Computed values

According to DFT (PBE), the (100) surface of PdNi2 (Immm) (5.3 Å film) has a density of states N(E) averaged over approximately E<sub>F</sub> ± 0.2 eV of 1.905 states/eV per atom, a spin polarization near E<sub>F</sub> of -83.01 % and a largest on-site spin moment of 0.836 μB. According to DFT (PBEsol), the (110) surface of LiZn (Pm-3m) (17.2 Å film) has a density of states N(E) averaged over approximately E<sub>F</sub> ± 0.2 eV of 0.344 states/eV per atom. At the DFT (PBE) level, a (11-20) film of CaMgSi (about 9 Å thick (on the ordered crystal's own axes)) shows a density of states N(E) averaged over approximately E<sub>F</sub> ± 0.2 eV of 0.606 states/eV per atom. According to DFT (PBE), AlAg<sub>2</sub>Sc (Fm-3m, cubic) has a density of states N(E) averaged over approximately E<sub>F</sub> ± 0.2 eV of 0.388 states/eV per atom and an average Fermi velocity of 6.089 10⁵ m/s. According to WC, AuCu3-type Sn<sub>3</sub>Y (remark: doubtful) has a density of states N(E) averaged over approximately E<sub>F</sub> ± 0.2 eV of 0.504 states/eV per atom and an average Fermi velocity of 6.955 10⁵ m/s. At the DFT (PBEsol) level, the (111) surface of HfRh3 (Pm-3m) (6.7 Å film) shows a density of states N(E) averaged over approximately E<sub>F</sub> ± 0.2 eV of 1.150 states/eV per atom. At the revPBE+D3(BJ) level, the (11-20) surface of Si2CGe (R3m) (7.1 Å film) shows a density of states N(E) averaged over approximately E<sub>F</sub> ± 0.2 eV of 0.194 states/eV per atom. At the PBEsol+D3(BJ) level, a (110)-oriented fcc Au surface (t<sub>film</sub> = 17.3 Å) shows a density of states N(E) averaged over approximately E<sub>F</sub> ± 0.2 eV of 0.285 states/eV per atom. According to DFT (PBEsol), a (100)-oriented Fe<sub>2</sub>YSi<sub>2</sub> surface (I4/mmm, tetragonal) (t<sub>film</sub> = 5.9 Å) (remark: doubtful) has a density of states N(E) averaged over approximately E<sub>F</sub> ± 0.2 eV of 1.269 states/eV per atom. At the vdW-DF-cx level, the (001) surface of alpha-MoSi2 (I4/mmm) (15.6 Å film) shows a density of states N(E) averaged over approximately E<sub>F</sub> ± 0.2 eV of 0.245 states/eV per atom. At the DFT (PBEsol) level, the (001) surface of Rh (Fm-3m) (20.9 Å film) shows a density of states N(E) averaged over approximately E<sub>F</sub> ± 0.2 eV of 1.371 states/eV per atom. According to DFT (PBE), a (010)-oriented FeB-type NiY surface (t<sub>film</sub> = 8.2 Å) has a density of states N(E) averaged over approximately E<sub>F</sub> ± 0.2 eV of 0.754 states/eV per atom.